formula & space group & theory & remark & energy of mixing from CdZn4S3Se2 and CdZn4Te3Se2 in the Cm structure [meV/atom] \\
\hline
monoclinic Cd$_{2}$Zn$_{8}$Te$_{5}$SSe$_{4}$ & Pm & PBEsol & doubtful: it includes the strain energy of another functional's geometry & -0.400 \\